DFT results

r²SCAN gives a random substitutional alloy of CdGe₀.₃₇₅Si₀.₆₂₅P₂ [I-42d, no. 122] an average Ge–P bond length of 2.33 angstrom and an average Si–P bond length of 2.26 angstrom.
r2SCAN with HSE06 band edges predicts that F_S in Cu₂CdSiSeS₃ [Cm, no. 8] (4b (0.36 0.28 0.23), allowed μi giving the lowest defect E_form) (remark: further charges may be stable) has a formation energy with the Fermi level at midgap of 1.42 eV.
r2SCAN+rVV10 predicts that C₇H₉BrCuN (110) [C2/c, no. 15] (outermost layer half a plane of H, subsurface H (out of CH), CH (out of C₂H), H, H, half a plane of C, C, C (out of C₂H), C (out of CH), 3 H, C, half a plane of H and C, from the bulk band edges) has a valence band maximum below the vacuum level of 3.34 eV.
r²SCAN predicts that CaYPd₄In₂ (10-11) [P-6m2, no. 187] (outermost layer Ca, subsurface Pd and, on the other side, outermost layer In, subsurface Y) has a mean E_surf of 1.19 J/m^2 and a tensile surface stress averaged over both faces and all in-plane directions of 1.0 N/m.
HSE gives inverse perovskite Ba₃SiO (010) (outermost layer half a plane of Ba, subsurface O, from the bulk band edges) an EA of 1.13 eV.
r2SCAN with HSE06 band edges gives Ge vacancy in Mg2GeSiN4 [Pmn21] an unpaired electron count at charge -2 of 2, an unpaired electron count at charge -3 of 1 and an unpaired electron count at charge -4 of 0.00.
HSE gives the (11-1) surface of K2(H6TeO6)(SeO4) [C2/c] (ending in KO (out of KO2) over O (out of OSe), Se (out of OSe), O, H, O (out of KO2) and 2 H, from the bulk band edges) a valence band maximum below the vacuum level of 8.25 eV.
r2SCAN with HSE06 band edges gives Al_Ge in post-titanite CaGe₂O₅ (at (0, 0, 0.25), Wyckoff 4e, for the growth condition that minimizes the defect's E_f) (remark: further charges may be stable) a ΔEf(q = 0) with the Fermi energy at the VBM of 1.98 eV and a ΔEf(q = -1) with the Fermi energy at the VBM of 3.33 eV.